Calculations on a surface Al atom (bonded to 3 O, and to O of the adsorbate; 0.4 Å above the adsorbate-free surface's top heavy atom) beside reacted HCOOH (split into CHO2 (on Al) and H (on O)) on clean α-Al2O3(0001) slab (coverage = 0.73/nm2) with HSE06 ΔSCF on r2SCAN+rVV10 geometries (remark: other products may be lower) yield an Al 2p3/2 chemical shift referenced to the substrate's own Al 2p3/2 line of -0.55 eV.